Calculated properties

VFe₃Ga intermetallic (space group Cmcm, no. 63) by DFT-r2SCAN => modulus of rigidity (G) 59.1 GPa, elastic modulus (E) 156 GPa, ν 0.32, mass density 7.72 g/cm³, incompressibility K 148 GPa, universal anisotropy 4.7
palladium gold boride Pd₃AuB (space group C2/m, no. 12) by DFT-r2SCAN => spectral width of the indefinite-permittivity range 0.00 eV, mean imaginary dielectric constant ε₂ due to interband transitions at wavelengths of 800 to 2500 nm 31
As2 Hg1 O7 Sr1 (space group P1̄, no. 2) by DFT-r2SCAN => V/N 14.1 Å^3/atom
barium yttrium silver telluride BaYAgTe₃ (space group C2/m, no. 12) by r²SCAN+rVV10 => m*_DOS (electrons) 0.41 m0, conduction band effective density of states N_c at room temperature 6.7e+18 cm^-3, spacing of the two lowest CBs 0.58 eV, effective mass of a hole (m*_h) 0.45 m0, density-of-states mass m_d* for holes 0.62 m0, effective density of states in the valence band at room temperature 1.2e+19 cm^-3
As2 Cu1 Mn2 O2 Sr2 (space group I4̄m2, no. 119) by DFT-r2SCAN => bulk modulus B 79 GPa
DyCd₃ intermetallic (space group Cmcm, no. 63) by DFT-r2SCAN => second-order elastic constant C11 71.6 GPa, second-order elastic constant C12 58.2 GPa, second-order elastic constant C13 52.9 GPa, second-order elastic constant C22 100 GPa, second-order elastic constant C23 32.4 GPa, second-order elastic constant C33 125 GPa
CmPN₃ (space group P2₁, no. 4) by DFT-r2SCAN => magnetic moment per Cm site 5.97 μB
Ga23O27N5 (space group P1) by DFT-r2SCAN => convex hull distance ΔE_hull 68 meV atom⁻¹, energy of cohesion 4.78 eV per atom, mass density 6.17 g/cm³
MgSn₂ intermetallic (space group Fddd, no. 70) by DFT-r2SCAN => C_abs/V of a small sphere in water (400–700 nm) 5.3 μm²/μm³, C_abs/V of a small sphere in water (700–1350 nm) 1.8 μm²/μm³
BiZr4N2S (space group P-6m2) by DFT-r2SCAN => interband contribution to ε_2 at 3 eV 12, interband contribution to ε_2 at 5 eV 8.0
Ti₂RhIr₅ intermetallic (space group Pbam, no. 55) by DFT-r2SCAN => Ti 3d orbital occupancy per atom 2.8, mean energy of the filled titanium 3d states measured from the Fermi level -2.55 eV, Rh 4d orbital occupancy per atom 8.2, mean energy of the filled rhodium 4d states measured from the Fermi level -2.93 eV, Ir 5d orbital occupancy per atom 7.9, mean energy of the filled iridium 5d states measured from the Fermi level -3.28 eV
chromium nickel arsenide CrNi₅As (space group P4/mmm, no. 123) by DFT-r2SCAN => magnetization 0.43 T, spin polarisation P(E_F) 86 %
Mg₅ZnGa₄ intermetallic (space group P4/mmm, no. 123) by DFT-r2SCAN => second-order elastic constant C11 62.2 GPa, second-order elastic constant C12 42.3 GPa, second-order elastic constant C13 56.4 GPa, second-order elastic constant C33 49.8 GPa, second-order elastic constant C44 29.2 GPa, second-order elastic constant C66 32.7 GPa
lanthanum palladium silicide La₂PdSi₃ (space group Imm2, no. 44) by DFT-r2SCAN => Si 3p orbital occupancy per atom 2.9, mean energy of the filled silicon 3p states measured from the Fermi level -3.01 eV
Sr2GeSe3 (space group C2/c) by r²SCAN+rVV10 => Sr-site V_zz -1.30 ×10²¹ V/m², asymmetry parameter η of the Sr EFG tensor 0.80, magnitude of e²qQ/h at the Sr site 9.61 MHz, max. NQR freq. (Sr) 1.52 MHz, Ge-site V_zz -10.0 ×10²¹ V/m², asymmetry parameter η of the Ge EFG tensor 0.04
YAu₂Zn₂Ga₂ intermetallic (space group R3̄m, no. 166) by DFT-r2SCAN => spectral width of the indefinite-permittivity range 0.00 eV, mean imaginary dielectric constant ε₂ due to interband transitions at wavelengths of 800 to 2500 nm 42
Cd1 Cu2 S1 Se3 Si1 (space group Cm, no. 8) by r²SCAN + SOC => spin-orbit splitting energy Δ_0 of the valence band 0.074 eV, energy separation of the spin-split valence bands 1 meV, valence-band spin-splitting strength α_v 0.09 eV Å, conduction-electron spin splitting 2 meV, spin-splitting strength α in the conduction band 0.19 eV Å
gold antimonide Au₅Sb (space group P6̄2m, no. 189) by DFT-r2SCAN => mean imaginary dielectric constant ε₂ due to interband transitions at wavelengths of 800 to 2500 nm 46
lanthanum phosphide La₂P₃ (space group R3̄m, no. 166) by DFT-r2SCAN => L* value 74, CIELAB a* 4, CIELAB yellow-blue coordinate b* 5, chroma C* 6
CaLa5Mg6 (space group Cmmm) by DFT-r2SCAN => total magnetic moment per atom 0.03 μ_B/atom
Ta₂FePt₆ intermetallic (space group C2/m, no. 12) by DFT-r2SCAN => avg. Bader vol. (Ta) 11.9 Å3, avg. Bader vol. (Fe) 10.5 Å3, avg. Bader vol. (Pt) 17.3 Å3
CoThF6 (space group R-3) by r²SCAN+U => V/N 16.0 Å^3/atom
cesium rubidium silver phosphide CsRbAgP (space group Ama2, no. 40) by r²SCAN+rVV10 => m_e* along a 0.40 m0, electron effective mass along the c axis 0.60 m0, electron effective mass along b 0.78 m0
VSb2F8 (space group C2/c) by r²SCAN+U => m_e* (3° from [001]) 1.1 m0, electron effective mass along b 1.3 m0, effective mass of electrons at an angle of 3° to the normal of the (100) plane 1.8 m0